DFT results

Crystal & Symmetry & Method & Remark & Formation energy [eV per atom] \\
\hline
silver zinc tin sulfide (Ag$_{2}$ZnSnS$_{4}$) & I$\bar{4}$2m, #121 & hybrid DFT (HSE06) & - & -0.47 \\
SnPb4Se2Te3 & R3m & PET-MAD-S 1.6 (machine-learned potential) & - & -0.53 \\
RbIr2As2 & I4/mmm & DFT (r2SCAN) & - & -0.55 \\
Mo$_{3}$AsP$_{2}$ & P$\bar{6}$m2, #187 & DFT-PBEsol & - & -0.60 \\
Ti-Ta-Mo compound TiTa$_{2}$Mo$_{3}$ & Cmm2, #35 & DFT-PBEsol & - & -0.03 \\
strontium hafnium selenide (SrHfSe$_{3}$) & P$\bar{1}$, #2 & r2SCAN+rVV10+SOC & doubtful: it includes the strain energy of another functional's geometry & -1.79 \\
MgGe$_{2}$S$_{2}$Se & I4/mmm, #139 & WC & doubtful: it includes the strain energy of another functional's geometry & -0.62 \\
calcium lead selenide (CaPb$_{3}$Se$_{4}$) & Cmmm, #65 & DFT-PBEsol & - & -0.90 \\
NbCoIrSi2 & I-4m2 & DFT (LDA) & doubtful: it includes the strain energy of another functional's geometry & -0.60 \\
Hf-Pd-Pb compound HfPdPb & F$\bar{4}$3m, #216 & rSCAN & - & -0.54 \\
CsRbCu$_{4}$V$_{2}$S$_{8}$ & Pm, #6 & hybrid DFT (HSE06) & - & -0.97 \\
CuSbTe$_{2}$ & Pnma, #62 & PET-OMAD-S (machine-learned potential) & - & -0.04 \\